Computed values

HSE06 at r2SCAN's lattice gives the Zr_Hf–Oᵢ complex in HfO₂ (Pca2₁) (C1-symmetric defect at the 3-fold O site, q = 0) a bond length O-O (at the defect) of 1.418 Å.